DFT results

compound & case & method & remark & result \\
\hline
scission of chemisorbed SiH$_{3}$SiH$_{2}$SiH$_{2}$ into adsorbed SiH$_{3}$SiH$_{2}$ and adsorbed SiH$_{2}$ on CsCl-type RuSi(110) with Ru/Si termination & - & rev-vdW-DF2 & the barrier may be too low, as DFT didn't follow the whole path & length of the breaking Si-Si bond at the TS 3.94 Å; transition-state imaginary-mode wavenumber with immobile slab atoms, sign dropped 56 1/cm; net Bader charge of the adsorbate at the transition state 0.64 e; ΔE$_{ZPE}$‡ for the forward reaction -0.04 eV \\
decomposition of surface-bound Si$_{3}$H$_{8}$ to surface-bound SiH$_{3}$SiH$_{2}$ and SiH$_{3}$ on silicon-terminated CoSi$_{2}$(111) & - & rev-vdW-DF2 & - & length of the breaking Si-Si bond at the TS 2.58 Å; transition-state imaginary-mode wavenumber with immobile slab atoms, sign dropped 178 1/cm; net Bader charge of the adsorbate at the transition state 0.06 e; ΔE$_{ZPE}$‡ for the forward reaction -0.03 eV \\
the reaction SiH3SiH2SiH2* → SiH2SiH2* + SiH3* on Si-terminated MnP-type RhSi(011) (axes b < a < c) & - & rev-vdW-DF2 & - & length of the breaking Si-Si bond at the TS 2.88 Å; transition-state imaginary-mode wavenumber with immobile slab atoms, sign dropped 227 1/cm; net Bader charge of the adsorbate at the transition state 0.37 e; ΔE$_{ZPE}$‡ for the forward reaction -0.03 eV \\
SiH$_{3}$SiH$_{2}$SiH$_{2}$(a) → SiH$_{2}$SiH$_{2}$(a) + SiH$_{3}$(a) at the Si-terminated WSi$_{2}$(112) surface, tetragonal polymorph & - & rev-vdW-DF2 & - & length of the breaking Si-Si bond at the TS 2.60 Å; transition-state imaginary-mode wavenumber with immobile slab atoms, sign dropped 157 1/cm; net Bader charge of the adsorbate at the transition state 0.02 e; ΔE$_{ZPE}$‡ for the forward reaction -0.05 eV \\
SiHSiH* dissociation to 2 SiH* on Ru(10$\bar{1}$5) & - & rev-vdW-DF2 & - & length of the breaking Si-Si bond at the TS 4.06 Å; transition-state imaginary-mode wavenumber with immobile slab atoms, sign dropped 119 1/cm; net Bader charge of the adsorbate at the transition state 0.53 e; ΔE$_{ZPE}$‡ for the forward reaction -0.06 eV \\
the reaction SiH2SiH2* → 2 SiH2* on Co/Si-terminated CoSi(100) precovered with 12.8 Si per nm² & 1.17 nm² cell & rev-vdW-DF2 & - & length of the breaking Si-Si bond at the TS 3.07 Å; transition-state imaginary-mode wavenumber with immobile slab atoms, sign dropped 155 1/cm; net Bader charge of the adsorbate at the transition state -0.08 e; ΔE$_{ZPE}$‡ for the forward reaction -0.06 eV \\
SiH$_{3}$SiH$_{2}$SiH$_{2}$* → SiH$_{3}$SiH$_{2}$* + SiH$_{2}$* on the Si-terminated (10$\bar{1}$1) surface of hexagonal MoSi$_{2}$ & - & rev-vdW-DF2 & the saddle has no imaginary mode on a rigid slab; a lower path, on which other bonds change too, may exist; the barrier may be far too high, as the path may not begin at the reactant's lowest pose & length of the breaking Si-Si bond at the TS 2.51 Å; net Bader charge of the adsorbate at the transition state -0.10 e; ΔE$_{ZPE}$‡ for the forward reaction 0.05 eV \\